* α-cristobalite SiO2(101) slab bearing 4.9 single silanols (≡Si-OH) per square nanometer of surface, band of the bend of CH bonded to two C and Hf (mixed with the C-C stretch of CH bonded to two C and Hf; the 2nd highest in wavenumber of 5 such; 2 modes per cell) at the reacting site after the step O-Hf(C5H5)(NMe2)(OH)* + H2O → O-Hf(C5H5)(OH)2* + HNMe2 (earlier: HfCp(NMe2)3 binds at O-H and loses NMe2 as HNMe2, then H2O replaces the grafted group's NMe2 with OH, releasing HNMe2), 1.6 nm² cell: r2SCAN+rVV10 (remark: the product may have lower forms) portion of the band attributable to the stated motion 79 %
* (0001)-oriented β-Si3N4 with 6.0 NH2 and 6.0 NH surface species per nm², band of the antisymmetric Si-N stretch of NH2 bonded to two Si (mixed with the bend of NH bonded to two Si; 2 modes per cell) at the reacting site after the step N-MoF5* + NH3 → N-MoF4(NH2)* + HF (earlier: MoF6 binds at N-H and loses F as HF; one surface proton had also moved), 1.5 nm² cell: r2SCAN+rVV10 (remark: the product may have lower forms; less sure, as it couples to atoms that were held) portion of the band attributable to the stated motion 41 %
* clean Ru(0001), band of the scissor of CH2 bonded to C and Ru (mixed with the antisymmetric deformation of CH3 bonded to Pt; C-C stretch of CH2 bonded to C and Ru; one mode per cell) at the reacting site after the step Pt(MeCp)Me3 → C9H15Pt* + H* (Pt(MeCp)Me3 dissociates at a C-H bond of the ring's methyl), 1.0 nm² cell: r2SCAN+rVV10 (remark: the product may have lower forms) portion of the band attributable to the stated motion 52 %
* hydroxylated m-HfO2(-111) with 2.3 terminal and 2.3 bridging OH groups per nm², band of the bend of OH bonded to two Hf (mixed with the bend of SiH bonded to Hf and two O; the 2nd highest in wavenumber of 4 such; one mode per cell) at the reacting site after the step O-H* + SiH3(NSi2H6) → O-SiH3* + disilazane, 1.3 nm² cell: r2SCAN+rVV10 (remark: the product may have lower forms) portion of the band attributable to the stated motion 60 %
* hydroxylated α-Al2O3(0001), with 15.3 bridging OH per nm², band of the Al-O stretch of OH bonded to two Al (one mode per cell) at the reacting site after the step O-SiMe3* + AlMe3 → O-AlMe2* + SiMe4 (earlier: SiMe3(NMe2) binds at O-H and loses NMe2 as HNMe2), 1.4 nm² cell: r2SCAN+rVV10 (remark: the product may have lower forms; less sure, as it couples to atoms that were held) portion of the band attributable to the stated motion 57 %
* clean (0001) facet of hexagonal La2O3, band of the torsion of CH3 bonded to N (mixed with the skeletal bend at N bonded to two C and two La; one mode per cell) at the reacting site after the step SiMe3(NMe2) → SiMe3* + NMe2*, 1.2 nm² cell: r2SCAN+rVV10 (remark: the product may have lower forms; less sure, as it couples to atoms that were held) portion of the band attributable to the stated motion 39 %
* H/Si(100)-(2×1) at 1 ML coverage (one H on each dimerized Si), band of the skeletal bend at C bonded to three C and Ru (mixed with the skeletal bend at Ru bonded to five C and two Si; the lower in wavenumber of 2 such; one mode per cell) at the reacting site after the step Si-H* + Ru(EtCp)(dmpd) → Si-Ru(EtCp)* + Hdmpd (dmpd = 2,4-dimethylpentadienyl), 1.2 nm² cell: r2SCAN+rVV10 (remark: the product may have lower forms) portion of the band attributable to the stated motion 22 %
* clean Mo(110), band of the rock of CH3 bonded to Al (mixed with the rock of CH3 bonded to Al and Mo; the higher in wavenumber of 2 such; one mode per cell) at the reacting site after the step AlHMe2 → AlMe2* + H*, 1.1 nm² cell: r2SCAN+rVV10 (remark: the product may have lower forms) portion of the band attributable to the stated motion 65 %
* bare bixbyite In2O3(111), band of the skeletal bend at Mo bonded to Cl and three O (mixed with the skeletal bend at In bonded to six O; one mode per cell) at the reacting site after the step MoO2Cl2 → MoO2Cl* + Cl*, 1.8 nm² cell: r2SCAN+rVV10 (remark: other bonds also changed, which the equation doesn't show; noisy force constants; the product may have lower forms) portion of the band attributable to the stated motion 60 %